- half-Heusler ZrPtSn: r2SCAN meta-GGA enthalpy of formation -1.2 eV/atom
- KH4C2PO6 [P21]: r2SCAN meta-GGA (remark: without LO-TO splitting) highest phonon wavenumber at q = 0 (without LO–TO splitting) 3113 1/cm
- tetragonal Ba₃ZnON₂ [P4/mmm]: r2SCAN meta-GGA root-mean-square displacement of nitrogen along the c axis at 298 K 0.113 angstrom, rms displacement of N perpendicular to c at 298 K 0.121 angstrom
- orthorhombic CuPtPS₂ [Cmc2₁]: r2SCAN meta-GGA binding energy per atom relative to free atoms (SOC included) 4.20 eV/atom
- InS [Pnnm]: r2SCAN meta-GGA maximum phonon frequency 338 1/cm, ⟨ω_ph⟩ 177 1/cm, Debye temperature from the mean lattice vibrational frequency 340 K, maximum phonon gap 25 1/cm, phonon zero-point energy E_ZP 32.9 meV/atom, specific heat capacity at constant volume c_V (T = 298 K) 0.315 J/(g K)
- rhombohedral Ba₂LaTaO₆ [R3̄]: r2SCAN meta-GGA enthalpy of formation -3.4 eV/atom
- Ba2CuTaO6 [Fm-3m], at 600 K: r2SCAN meta-GGA third-order force as a percentage of the second-order force for classical thermal displacements 24, Γ_4ph as a percentage of Γ_total for heat-carrying phonons 10, wave-like tunneling share of κ_L in percent 11
- NaC2O3N2H3 [P21/m]: r2SCAN meta-GGA phonon free energy F_ph(50 K) 167 meV/atom, phonon free energy F_ph(100 K) 165 meV/atom, phonon free energy F_ph(200 K) 158 meV/atom, phonon free energy F_ph(298 K) 146 meV/atom, phonon free energy F_ph(600 K) 85 meV/atom, phonon free energy F_ph(1000 K) -38 meV/atom
- tetragonal RbLiZn₂O₃ [P4₂/mnm]: r2SCAN meta-GGA average vibrational frequency of the rubidium atoms 96 1/cm, average vibrational frequency of the lithium atoms 484 1/cm, average vibrational frequency of the zinc atoms 184 1/cm, average vibrational frequency of the oxygen atoms 391 1/cm
- Cu2V2O7 [P-1], at 300 K: r2SCAN meta-GGA κ_lat (a axis) 3.5 W/m·K, lattice thermal conductivity along the b axis 2.3 W/m·K, κ_L along c 2.6 W/m·K
- monoclinic GeSi₂S₆ [C2/c], p-type transport: r²SCAN+SOC thermoelectric power at 300 K and a carrier density of 1e+18 cm⁻³ 537 μV/K, thermoelectric power at 300 K and a carrier density of 1e+19 cm⁻³ 340 μV/K, thermoelectric power at 300 K and a carrier density of 1e+20 cm⁻³ 161 μV/K, thermoelectric power at 300 K and a carrier density of 1e+21 cm⁻³ 49 μV/K
- Ga2CrSbO8 [Cmmm], at 600 K: r²SCAN+U grain-interior phonon thermal conductivity parallel to a at 100 nm grain size 5.5 W/m·K, single-grain lattice thermal conductivity κ_l (b axis, 100 nm grain) 3.5 W/m·K, κ_L along c in a single 100 nm grain 5.8 W/m·K
- monoclinic LiCaGaN₂ [P2₁/c], evaluated at temperature T = 300 K: r2SCAN meta-GGA median mean free path of heat-carrying phonons 61 nm, v_median of heat-carrying phonons 4.4 km s⁻¹, median phonon scattering time for heat-carrying modes 12 ps
- orthorhombic CsSmZnTe₃ [Cmcm], evaluated at temperature T = 300 K: r²SCAN+rVV10 frequency at which the normalised accumulated lattice thermal conductivity for 100 nm crystallites reaches 50% 35 1/cm, frequency at which the normalised accumulated lattice thermal conductivity for 100 nm crystallites reaches 90% 93 1/cm
- Na2MnF5 [P21/c]: r²SCAN+U and HSE06 wavenumber of the most intense infrared band 564 1/cm, maximum IR mode intensity 216 km/mol, summed IR intensity ΣI_IR 1671 km/mol, frequency of the highest polar LO mode 669 1/cm
- monoclinic K₂Cu₂ThS₄ [C2/m]: r2SCAN meta-GGA wavenumber of the most intense infrared band 171 1/cm, maximum IR mode intensity 479 km/mol, summed IR intensity ΣI_IR 2391 km/mol, frequency of the highest polar LO mode 308 1/cm